Computed values

Formula, Case, Method, Result
antipolar orthorhombic (Pbca) Hf0.5Zr0.5O2 with La on 12.5% of the cation sites and compensating vacancies on 3.12% of the O sites, "clamped to the polar phase's (001) plane at -2% biaxial strain, in its own lowest orientation, one quasi-random Hf14Zr14La4O62 cell", r2SCAN+rVV10, Bader charge of La (average) 2.15 e; Bader charge of Hf (average) 2.72 e; Bader charge of Zr (average) 2.67 e; Bader charge of O (average) -1.35 e
"Pbcn-phase HfO₂ with La and Ta substituting 6.25% and 6.25% of the cations, respectively", "lattice-matched to the polar phase's (001) plane under -2% biaxial strain, own minimum-energy orientation, cation disorder from a single Hf₂₈La₂Ta₂O₆₄ SQS", r2SCAN+rVV10, Bader charge of La (average) 2.17 e; Bader charge of Hf (average) 2.73 e; Bader charge of Ta (average) 3.04 e; Bader charge of O (average) -1.36 e
"tetragonal (P42/nmc) Hf₀.₅Zr₀.₅O₂:La,H with La at a cation-site fraction of 6.25% and H at an anion-site fraction of 3.12%", "σ = 0, single SQS configuration, Hf₁₅Zr₁₅La₂O₆₂H₂", r2SCAN+rVV10, Bader charge of La (average) 2.14 e; Bader charge of Hf (average) 2.73 e; Bader charge of Zr (average) 2.68 e; Bader charge of O (average) -1.36 e; Bader charge of H (average) -0.60 e